DFT results

Within HSE06, CsFe2KS4 (No. 5) is found to have a computed E_g of 2.5 eV.
Within HSE06, Ba2N6Re2Sr (No. 12) is found to have a computed E_g of 2.8 eV.
InSe3Sn (No. 2) was studied in HSE06, where its computed E_g equals 0.0 eV.
Within HSE06, AuBiS2 (No. 6) is found to have a computed E_g of 1.4 eV.
Within HSE06, CaF4Pd (No. 140) is found to have a computed E_g of 3.4 eV.
Within r2SCAN, PtAuZn4 (C2/m) is found to have a computed E_g of 0.0 eV.
Within r2SCAN+rVV10, CsKNaSb (P-3m1) is found to have a computed E_g of 0.8 eV.
C12H8O2S (No. 4) was studied in HSE06, where its computed E_g equals 4.0 eV.
SnY4Zn3 (No. 166) was studied in r2SCAN, where its computed E_g equals 0.0 eV.
Within HSE06, ClTe2TlU (No. 11) is found to have a computed E_g of 1.7 eV.
CMn4O13Sr5 (No. 6) was studied in HSE06, where its computed E_g equals 3.3 eV.
Rb2FeP2O6 (C2/m) was studied in HSE06, where its computed E_g equals 4.2 eV.